Calculated properties

Compound; System; Functional; Remark; Result
SiCl4 adsorbed on dehydrated a-SiO2 with strained, exposed Si sites and a free OH density of 1.4 nm⁻²; non-dissociative adsorption, θ = 0.69 nm⁻²; r²SCAN+rVV10; "one small patch, and a learned potential made the glass; the surface is metastable, as it has a lower form; at best metastable, as a reacted form is lower in r2SCAN+rVV10"; "minimum H-bond length, surface O-H···Cl (H···acceptor distance) 2.41 Å; maximum change in Si–Cl bond length upon adsorption 0.020 Å"
W(NtBu)2(NMe2)2 adsorbed on β-Si3N4(0001) with 6.0 OH and 6.0 NH per nm²; non-dissociative adsorption, θ = 0.67 nm⁻²; r²SCAN+rVV10; the surface is metastable, as it has a lower form; "minimum H-bond length, surface O-H···N (H···acceptor distance) 1.64 Å; maximum change in W–N bond length upon adsorption 0.065 Å; maximum change in C–N bond length upon adsorption 0.019 Å; maximum change in C–H bond length upon adsorption 0.010 Å"
NEtMe2 adsorbed on hydroxylated α-Al2O3(0001), with 15.3 bridging OH per nm²; coverage 0.73 per nm², intact; r²SCAN+rVV10; -; "minimum H-bond length, surface O-H···N (H···acceptor distance) 2.00 Å; maximum change in C–H bond length upon adsorption -0.014 Å"